DFT results

Task: estimate the HSE06 result for GaN7Sc6 (C2/m, monoclinic).
Answer: calculated largest energy gap near the Fermi level 1.260 eV and calculated E_gap (HOMO-LUMO) 1.260 eV